Task: estimate the r2SCAN result for Y3InN4 in I4/mmm.
Answer: unit-cell parameter a 4.856 angstrom and length of lattice vector c 9.653 angstrom